Simulation summary

[r²SCAN+rVV10] amorphous Si3N4 with 4.3 NH2 and 4.3 NH per nm², Cl atom (in Cl3Hf; bonded to Hf; one of 3 alike) of the adsorbed product of the step N-H* + HfCl4 → N-HfCl3* + HCl, coverage 0.86 per nm² (remark: one small patch, and a learned potential made the glass; the surface is metastable, as it has a lower form; the product may have lower forms): Cl–Hf bond length = 2.41 Å, height above the topmost non-hydrogen atom of the adsorbate-free surface = 0.3 Å
[r²SCAN+rVV10] hydroxylated monoclinic HfO2(-111) surface (2.3 terminal OH/nm², 2.3 bridging OH/nm²), Cl atom (bonded to Hf of the surface; accepting an H bond from O) of reacted SiCl4 (split into Cl3Si (on Hf and O) and Cl (on Hf)), at a coverage of 0.76/nm² (remark: other products may be lower): Cl–Hf(surf) bond length = 2.53 Å, accepted H-bond length (H···acceptor, O donor) = 2.13 Å, height above the topmost non-hydrogen atom of the adsorbate-free surface = 0.8 Å